We ran r2SCAN+rVV10 on r2SCAN geometries on an extra copper atom in organosilicate glass (SiCOH) with one methyl group per three Si (in charge state 0, mean value across supercells) (remark: not checked against measurements; the glass is a bond-switching model) and found that its energy barrier to migrate 10 Å from the most stable site is 0.55 eV.
We ran r2SCAN meta-GGA on an In atom (bonded to 6 O; 3.64 Å from the defect) at interstitial H (charge +1; as a hydroxyl; nearest metals Ga at 2.5 Å, In at 2.7 Å, Ga at 2.9 Å, Ga at 3.2 Å and In at 3.2 Å) in amorphous In-Ga-O with In:Ga = 3:1 (remark: not checked against measurements; a learned potential made the glass; without the cell's charged background, about 0.2 eV higher per unit of positive charge; with the core hole its sign may differ) and found that its initial-state indium 1s core-electron binding energy minus its mean value in the film without defects is -0.19 eV and its In 1s binding energy shift without final-state effects, relative to the same atom in the absence of the defect is 0.02 eV.
When the transfer of one C₂H₅ group from adsorbed Al(Me-amd)(C₂H₅)₂ to the Al/Rh-terminated RhAl(110) surface to leave adsorbed Al(Me-amd)(C₂H₅) (Me-amd: N,N'-dimethylacetamidinate) is calculated with RPBE//rev-vdW-DF2 (remark: this method puts whole depositions too far uphill), the energy change of the surface reaction, each species adsorbed on its own is -0.70 eV.
We ran r2SCAN+rVV10 on wurtzite-structure AlN containing 16.7 at.% boron and 16.7 at.% yttrium relative to total cations (fully relaxed, single Al₃₂B₈Y₈N₄₈ SQS) and found that its average Z*_Born(N) for directions perpendicular to c is -2.66 e and its mean BEC of N along c is -2.85 e.
We ran PBEsol ΔSCF on r2SCAN+rVV10 geometries on an O atom (in C2H3O2; bonded to C, and to 2 La of the surface; one of 2 alike) of reacted acetic acid (split into C2H3O2 (on La) and H (on O)) on bare hexagonal La2O3(0001) (coverage 0.83 per nm²) (remark: its lab check passed, but had no case like this; the substrate's O line converged slowly; other products may be lower; a little less sure, as it converged slowly) and found that its XPS chemical shift of O 1s from the substrate component is 2.92 eV.
We ran rev-vdW-DF2//r2SCAN+rVV10 on the reaction SiHSiH3(g) + H* → SiH2(SiH3)* (insertion in a surface bond) at a surface Si atom on hydrogen-terminated Si(001)-2×1 surface (surface supercell of 2.36 nm²) (remark: not checked against measurements; a structure isn't fully relaxed) and found that its reaction energy relative to the separated reactants is -2.81 eV.
When the reaction O-H* + Ru(dmpd)2 → O-Ru(dmpd)* + Hdmpd (Ru(dmpd)2 = bis(2,4-dimethylpentadienyl)ruthenium) on a-MoO₃ with 4.1 OH/nm² (Mo native oxide model) (1.46 nm² supercell, gas pressure 10 Pa) is calculated with transition-state theory on r2SCAN+rVV10 (remark: this method missed its lab check on sticking probabilities; a structure isn't fully relaxed; an upper limit; from a constrained structure, not a true saddle; includes a surface proton's move; its electronic state is in doubt; one patch of a glass that a learned potential made; with estimated vibrations), the Arrhenius activation energy of the reaction from the adsorbed state at 250 °C is 1.59 eV, the base-10 logarithm of the Arrhenius A factor for reaction from the adsorbed precursor state in s⁻¹ at 250 °C is 12.6 and the log10 of the first-order rate constant for reaction of the adsorbed species, in s⁻¹, at 250 °C is -2.7.
When the gas-phase dissociative electron attachment e⁻ + Si2H5Cl → SiH2Cl⁻ + SiH3 (parent molecule: chlorodisilane) is calculated with r2SCAN-D4//ωB97X-D3(BJ) (remark: not checked against measurements), the 0 K thermochemical threshold energy is 1.31 eV.